cerium-doped Zn2SnO4 (P4122) with Ce substituting on 3.12% of Zn sites (7.7×10²⁰ cm⁻³), periodic supercell, dopant charge state q = 0, site next to 4 O, undoped r2SCAN cell parameters, SOC not included
functional: TASK on r2SCAN geometries
remark: not checked against measurements; the relaxation didn't fully converge
mean energy of the lowest minority-spin Ce f level in the conduction band (above the valence band edge): 5.36 eV
bottom of the lowest minority-spin Ce f level in the conduction band (above the valence band edge): 5.16 eV
top of the lowest minority-spin Ce f level in the conduction band (above the valence band edge): 5.65 eV
filling of the lowest minority-spin Ce f level in the conduction band: 0.0 %
share on Ce of the lowest minority-spin Ce f level in the conduction band: 81 %